crystal	symmetry	method	net magnetic moment μ [μB/atom]
tetragonal Ti2VZnC	P4/mmm, tetragonal	DFT-r2SCAN	0.00
cubic Sc6CSb2	Fm-3m, cubic	DFT-r2SCAN	0.45
monoclinic EuAl2Br8	P2/c, monoclinic	r²SCAN+rVV10	0.64
CuPu3S6	Cmc21	DFT-r2SCAN	1.30
monoclinic K2PaSe3	C2/m, monoclinic	r²SCAN+rVV10	0.00
cubic CuNi5S8	F-43m, cubic	DFT-r2SCAN	0.08
monoclinic Y3Co2In3	C2/m, monoclinic	DFT-r2SCAN	0.00
orthorhombic Fr2KAm2Si4O14	Cmmm, orthorhombic	DFT-r2SCAN	0.39
tetragonal La5ZnSn2	I4/mcm, tetragonal	DFT-r2SCAN	0.13
tetragonal CrAuSn4	P4/mcc, tetragonal	DFT-r2SCAN	0.00
LaCoIrP2	I-4m2	DFT-r2SCAN	0.00
CuCoGaO4	Imma	r²SCAN+U	0.00
Ti4Ir2O	Fd-3m	DFT-r2SCAN	0.09
rhombohedral NiBr3	R-3, rhombohedral	r²SCAN+U+rVV10	0.25
Ba2Pt3SnO12	Cm	DFT-r2SCAN	0.22
triclinic C18H10Cl8CuF4N2S2	P-1, triclinic	r²SCAN+rVV10	0.02